Formula  Case  Theory  Remark  Result
α-cristobalite SiO2(101) with 4.9 single silanols per nm²  reaction O-H* + Si(OEt)4 → O-Si(OEt)3* + EtOH (first ligand exchange), 1.63 nm² cell  transition-state theory on rev-vdW-DF2//r2SCAN+rVV10  r2SCAN+rVV10 missed its lab check on barriers  log10 of the rate constant in s⁻¹ from the adsorbed state at 100 °C -3.4; log10 of the rate constant in s⁻¹ from the adsorbed state at 200 °C -0.1; log10 of the rate constant in s⁻¹ from the adsorbed state at 300 °C 2.1; log10 of the rate constant in s⁻¹ from the adsorbed state at 400 °C 3.6
the reactant complex of the gas-phase insertion RhCl(CO)2 + SiF2 → Rh(SiClF2)(CO)2  singlet  ωB97M-V//ωB97X-D3(BJ)  not checked against measurements  298 K enthalpy referenced to the isolated reactants -151.6 kJ mol⁻¹